| crystal | space group | case | theory | volume [Å³/atom] |
|---|---|---|---|---|
| CsO6Se2V | Cc, no. 9 | - | PBE+U | 18.9 |
| ordered MgS0.4Se0.4Te0.2 | I-4m2, no. 119 | - | GGA-PBE | 26.6 |
| Nb2O8TaTi | Pm, no. 6 | under biaxial strain of +1.6% in the (010) plane | GGA-PBEsol | 11.6 |
| AgAuCd4Li2 | R3m, no. 160 | - | rSCAN | 18.3 |